Simulation summary

At the r2SCAN level, the 60 Zn atoms in amorphous indium zinc oxide with an atomic In:Zn ratio of 1:5 (defect-free, quenched sample 4) (remark: not checked against measurements; a learned potential made the glass) shows a standard deviation over atoms of the initial-state Zn 1s shift of 0.26 eV, a lowest initial-state Zn 1s binding-energy shift (relative to their mean) of -0.51 eV and a highest initial-state Zn 1s binding-energy shift (relative to their mean) of 1.07 eV.